According to r²SCAN + T-matrix and Boltzmann transport, a Ni dopant on a Si site in 3C-silicon carbide (charge +2, no free-carrier scattering, 1e20 defects/cm³, 300 K, relaxation-time approximation) (remark: this method missed its lab check on dopants that give free carriers; the defect's scattering is probably a little low; may not be converged in the phonon mesh) has a frequency at which the cumulative κL reaches 50% of its total of 2.6 THz and a phonon MFP Λ at κ_cum/κL = 50% of 1900 nm.